Formula	Case	Theory	Result
gaseous BO(OH)	name: hydroxooxoboron	ωB97M-V//ωB97X-D3(BJ)	O 2p weight in the hole orbital created by vertical ionization 91 %; B 2p weight in the hole orbital created by vertical ionization 7 %; RMS radius of the orbital vacated by vertical ionization 1.3 Å
gaseous LaCl2(OiPr)	name: dichloro(isopropoxo)lanthanum	ωB97M-V//ωB97X-D3(BJ)	O 2p weight in the hole orbital created by vertical ionization 61 %; C 2p weight in the hole orbital created by vertical ionization 15 %; Cl 3p weight in the hole orbital created by vertical ionization 9 %; H 1s weight in the hole orbital created by vertical ionization 8 %; RMS radius of the orbital vacated by vertical ionization 1.9 Å